Simulation summary

Ti2CrB2 (P4/mbm) | DFT (r2SCAN) | bulk modulus: 209 GPa
Sr2MnSbO6 (I4/m) | r2SCAN+U | bulk modulus: 150 GPa
In2SeS2 (Cc) | DFT (r2SCAN) | bulk modulus: 24 GPa
Sr3Pd2Bi3 (Cmcm) | DFT (r2SCAN) | bulk modulus: 50 GPa
Sc2CuSe (Cmcm) | DFT (r2SCAN) | bulk modulus: 90 GPa
Sr4CuGa3 (Pmm2) | DFT (r2SCAN) | bulk modulus: 31 GPa
Ca4MgAl2Si3O14 (P1) | r2SCAN+rVV10 | bulk modulus: 103 GPa
TlEr3Te2 (Immm) | r2SCAN+rVV10 | bulk modulus: 65 GPa
AuAl15Bi8As8 (C2) | r2SCAN+rVV10 | bulk modulus: 59 GPa
Pt5Ge2 (P4/mmm) | DFT (r2SCAN) | bulk modulus: 216 GPa
lithium gallium disulfide (LiGaS2) (I-42d) | r2SCAN+rVV10 | bulk modulus: 50 GPa
Cs3Bi2I6Cl3 (P-3m1) | r2SCAN+rVV10 | bulk modulus: 17 GPa